Q: What does r2SCAN give for substitutional P on Ru sites at the RuAl(110)/3C-SiC(111) interface (Si-terminated SiC) (one solute atom per 1.64 nm², matched at 13:20 surface cells, rotated by 16.1°, SiC strained by 0.8% and -1.3%) (remark: not checked against measurements; an idealized interface, with no sites tried inside the SiC; the host has moments that may be an artifact)?
A: The free-surface segregation energy from a substitutional site in bulk RuAl (negative if bound) (solute on the RuAl fracture surface) is -2.12 eV.

Task: estimate the r2SCAN + SOC result for tetragonal As2Pd2Sr (I4/mmm) (r2SCAN structure).
Answer: ballistic conductance per area (across the (001) plane) 0.589 ×10¹⁵ S/m², ballistic conductance per area (across the (100) plane) 0.457 ×10¹⁵ S/m², ballistic conductance per area (across the (110) plane) 0.454 ×10¹⁵ S/m², ballistic conductance per area (across the (101) plane) 0.476 ×10¹⁵ S/m² and ballistic conductance per area (across the (111) plane) 0.466 ×10¹⁵ S/m²

Q: What does ωB97M(2)//PBE0-D3(BJ) give for the gas-phase reaction TeH(OSiMe3) → TeH + OSiMe3 (remark: not checked against measurements; spin-orbit coupling is treated only roughly)?
A: The bond dissociation enthalpy at 298 K is 265.9 kJ/mol.

Task: estimate the RPBE result for trivalent Si center back-bonded to two N atoms and one O atom near the Si(001)/Si4O5N2 interface (4.1 Å into the amorphous Si4O5N2 from interface 1, total charge 0, reaction: Si-H → bare Si + H on a nearby anion) (remark: one path at one site in one model; an end point may not be fully relaxed; the path dips below its start; not checked against measurements).
Answer: reaction energy (final less initial state) 0.27 eV

Task: estimate the TASK on r2SCAN geometries result for R3m-phase InGaZnO4 doped on the Ga site at Ti/(Ti + Ga) = 25 at.% (3.1×10²¹ Ti atoms/cm³) (crystal with Ga and Zn in separate layers, periodic array of neutral dopants, at the undoped r2SCAN lattice, no spin-orbit coupling) (remark: not checked against measurements; dopant states pin the Fermi level, so the carrier count is an estimate).
Answer: mean energy of the lowest majority-spin Ti d level in the conduction band (above the valence band edge) 4.14 eV, bottom of the lowest majority-spin Ti d level in the conduction band (above the valence band edge) 4.04 eV, top of the lowest majority-spin Ti d level in the conduction band (above the valence band edge) 4.21 eV, filling of the lowest majority-spin Ti d level in the conduction band 29 % and share on Ti of the lowest majority-spin Ti d level in the conduction band 84 %

Q: What does scalar-relativistic r2SCAN give for a two-atom system of uncharged F and K in free space (lowest electronic state found, relative to the separate atoms) (remark: not checked against measurements)?
A: The interaction energy (0.125 Å apart) is 8771.6 eV, the interaction energy (0.15 Å apart) is 6457.7 eV, the interaction energy (0.2 Å apart) is 3788.3 eV, the interaction energy (0.25 Å apart) is 2377.1 eV, the interaction energy (0.3 Å apart) is 1580.3 eV and the interaction energy (0.35 Å apart) is 1107.7 eV.

Q: What does PBEsol ΔSCF on r2SCAN+rVV10 geometries give for a C atom (bonded to 2 H, C and Ru) of intact adsorbed (2,4-dimethylpentadienyl)(ethylcyclopentadienyl)ruthenium on Ru(0001) surface with a 1/4 ML p(2×2) oxygen adlayer in hcp hollow sites (coverage 0.99 per nm²) (remark: its lab check passed, but had no case like this)?
A: The core-level C 1s binding energy (from the Fermi level, calibrated to one measured line) is 283.94 eV.

Task: estimate the r2SCAN-D4//ωB97X-D3(BJ) result for the formation of W(OH)Cl4I from WOCl4 and HI via gas-phase addition (remark: not checked against measurements).
Answer: activation enthalpy at 298 K (from separated reactants, singlet path) 78.5 kJ/mol

Q: What does r2SCAN give for Hf2Si (I4/mcm) (remark: not checked against measurements)?
A: The squared Drude plasma energy (along a) is 7.81 eV² and the squared Drude plasma energy (along c) is 22.5 eV².

Task: estimate the LC-ωPBE + transition-state theory with a kT/h prefactor result for a threefold-coordinated Si atom (Si_3≡Si•) near the interface of HfO2/SiO2 on Si(001) (0.6 Å into the Si from interface 4, the lower (001) face of Si against SiO2, total charge 0, reaction: Si• + NH3 → Si-NH2 + H) (remark: one path at one site in one model; the bonds that change differ from those named; the released atom ends up bonded, not free; not checked against measurements).
Answer: log10 of the zero-point-corrected forward rate per second (at 125 °C) -2.1 and log10 of the zero-point-corrected forward rate per second (at 400 °C) 4.2

Q: What does r2SCAN on r2SCAN+rVV10 geometries give for Sc_Ga–V_N pair at the 180° (10-10) DW in wurtzite-phase GaN (the zigzag inversion boundary IDB*, charge +1, defect at (0.333, 0.667, 0) and (0.333, 0.667, -0.5) of the non-polar parent's cell, one defect per 99 Å² of wall) (remark: not checked against measurements; uncorrected for its images' field, which can attract the wall)?
A: The binding energy to the wall (positive if they attract) is 0.404 eV and the size of its energy difference between the two domains is 0.042 eV.

Q: What does r2SCAN+rVV10 give for an uncharged 180° domain wall in an NbOI2-type monolayer of NbOI2 (at +4% strain along the metal-oxygen chain axis with the other axis held, started within a pair of chains, two walls per 4 cells) (remark: not checked against measurements; the wall may be at a saddle, and functionals differ widely)?
A: The wall energy (negative if stripes are preferred) is 2.42 meV/Å, the wall width (from the steepest gradient between rows) is 3.1 Å and the peak polar displacement between the walls as a share of the uniform layer's is 1.

Task: estimate the PBEsol result for rutile TiO2 with 1 Al for Ti and 1 F for O in 8 formula units (lowest arrangement found, (110) film at 0% biaxial strain, space group Cm, the ideal rutile cell's axes a ≤ b) (remark: the same calculation in PBEsol on the r2SCAN+rVV10 structure missed its lab check).
Answer: optical permittivity along a 6.25, optical permittivity along b 6.25 and optical permittivity along c 7.35

Task: estimate the r2SCAN + T-matrix and Boltzmann transport result for Te incorporated on the As sublattice (Te_As) in ZB indium arsenide (charge +1, no free-carrier scattering, 1e20 defects/cm³) (remark: this method missed its lab check on dopants that give free carriers; the defect's scattering is probably a little low; the host's gap nearly or wholly closes in this functional).
Answer: mean phonon-defect scattering rate from the force-constant change alone (0.5 THz) 0.015 ns⁻¹, mean phonon-defect scattering rate from the force-constant change alone (1 THz) 0.96 ns⁻¹, mean phonon-defect scattering rate from the force-constant change alone (1.5 THz) 16 ns⁻¹ and mean phonon-defect scattering rate from the force-constant change alone (2 THz) 7.9 ns⁻¹

Task: estimate the ωB97M-V//ωB97X-D3(BJ) result for the vapor-phase elimination of atomic H from H3PO3 to give PO(OH)2 (parent molecule: phosphonic acid) (remark: not checked against measurements).
Answer: bond dissociation energy at 0 K 3.93 eV

Task: estimate the ωB97M-V//ωB97X-D3(BJ) result for gaseous Co(tmeda) (name: (tetramethylethylenediamine)cobalt) (remark: not checked against measurements; an electronic state is unsure).
Answer: anion vertical detachment energy (the anion is in loosely held pieces) 0.68 eV

Task: estimate the r2SCAN+rVV10 result for a short-circuited Ni(110)/Hf0.5Zr0.5O2(001)/Ni(110) capacitor with a polar Pca2_1 film (8 cation planes thick, ordered alloy, fcc Ni strained to fit the film, abrupt single-domain model, polarization counted from cubic fluorite, at the interface that the polarization points toward) (remark: not checked against measurements; the film reconstructed here).
Answer: areal density of contacts from the film's Hf to the electrode's Ni 15.1 per nm², shortest length of contacts from the film's Hf to the electrode's Ni 2.57 Å and mean length of contacts from the film's Hf to the electrode's Ni 3.12 Å

Q: What does r2SCAN give for a Ga dangling bond back-bonded to three N atoms near the interface of Si3N4 on the polar faces of GaN (0.6 Å into the GaN from interface 1, the Ga face, (0001), of GaN against Si3N4, total charge +1, reaction: Ga-H + H on an anion → bare Ga + H2) (remark: one path at one site in one model; not checked against measurements)?
A: The forward barrier is 0.27 eV, the reverse barrier is 0.91 eV and the reaction energy (final less initial state) is -0.64 eV.

Q: What does rev-vdW-DF2//r2SCAN+rVV10 give for the reaction GeH4(g) → GeH3* + H* (dissociative adsorption; GeH3 goes to the P atom and H to the Si atom) at the two atoms of one dimer (bare Si and bare P) on clean Si(001)-2×1 (2.36 nm² cell) (remark: r2SCAN+rVV10 missed its lab check on barriers)?
A: The activation barrier (from the adsorbed state) is 0.31 eV, the transition-state energy (relative to the separated reactants) is 0.11 eV, the reverse barrier is 1.64 eV and the overall barrier (largest rise from any state to a later one) is 0.31 eV.

Task: estimate the PBEsol result for HfO2:Sc (Pca2₁, 12.5% cation-site substitution, 3.12% of O sites vacant for charge balance) ((111) film at +2% biaxial strain, one quasi-random Hf28Sc4O62 cell, single domain, axis 1 the long one and 3 along the polarization as counted from fluorite) (remark: not checked against measurements).
Answer: piezoelectric constant d33,f of a clamped film (along its normal) 0.52 pm/V

Q: What does HSE06 on r2SCAN geometries give for an O atom (neighbours Ga at 1.84 Å (which has 4 O), Zn at 1.94 Å (4 O), In at 2.06 Å (3 O); 2.83 Å from the defect) at an O vacancy holding one H (charge 0; as H on metal; the missing O was bonded to 2 In and 2 Zn; nearest metals Zn at 1.9 Å, In at 2.0 Å, In at 2.5 Å, Zn at 2.8 Å and In at 3.5 Å) in melt-quenched amorphous InGaZnO4 (quench rate 270 K/ps) (remark: a learned potential made the glass; this form is never the stable one in HSE06)?
A: The net s spin on the atom (in its PAW sphere) is 0.006 electrons and the net p spin on the atom (in its PAW sphere) is 0.066 electrons.

Q: What does r2SCAN give for Zn incorporated on the N sublattice (Zn_N) in tetragonal AlN2Ti (I41/amd) (an ordered alloy) (remark: not checked against measurements)?
A: The solution energy (against bulk Zn and N2) is 9.75 eV.

Q: What does TASK give for Ge dangling bond back-bonded to two Ge and one O near the Al2O3/Ge(001) interface (0.2 Å into the Ge from interface 2, the lower (001) face of Ge against Al2O3) (remark: one site in one model; a metastable level in HSE06; the same calculation in HSE06 failed its lab check on Si and SiC)?
A: The transition level above valence band of Ge (+1/0) is 0.18 eV and the transition level above valence band of Ge (0/-1) is 0.16 eV.

Q: What does transition-state theory on optB88-vdW//r2SCAN+rVV10 give for the reaction O-H* + HfCl4 → O-HfCl3* + HCl at a full inhibitor layer of aniline (bound by aniline + OH* → C6H6N* + H2O; 4.5 per nm²) on amorphous Al2O3 with 7.2×10¹⁴ OH/cm² (1.11 nm² cell, gas at 10 Pa) (remark: not checked against measurements; from a constrained structure, not a true saddle; one patch of a glass that a learned potential made; other bonds change too; the final products' energy is unknown; the slab has a lower form; with estimated vibrations)?
A: The log10 of the net rate per site in s⁻¹, ignoring competing reactions (150 °C) is -56.2, the log10 of the net rate per site in s⁻¹, ignoring competing reactions (250 °C) is -45.5 and the log10 of the net rate per site in s⁻¹, ignoring competing reactions (350 °C) is -38.2.